Q: What does optB88-vdW//r²SCAN+rVV10 give for the reaction MoO2(acac)2 → MoO(acac)2* + O* (MoO2(acac)2 = bis(acetylacetonato)dioxomolybdenum) at a full inhibitor layer of butanethiol (bound by BuSH → C4H9S* + ½ H2; 5.9 per nm²), less one molecule per cell, on bare (110) face of molybdenum (A = 1.54 nm² per cell) (remark: not checked against measurements; the inhibitors move aside, over an unknown barrier)?
A: The reaction energy to the adsorbed products, relative to the separated reactants is -1.09 eV.

Task: estimate the r²SCAN+rVV10 result for the reaction [C2H3O2]* + Ru(dmbd)(CO)3 → [C2H3O2]Ru(dmbd)(CO)2* + CO (Ru(dmbd)(CO)3 = tricarbonyl(2,3-dimethylbutadiene)ruthenium) at a full inhibitor layer of acetic acid (bound by AcOH → C2H3O2* + ½ H2; 7.6 per nm²), less one molecule per cell, on bare (0001) face of ruthenium (A = 1.57 nm² per cell) (remark: not checked against measurements).
Answer: reaction energy between isolated reactants and isolated products 1.43 eV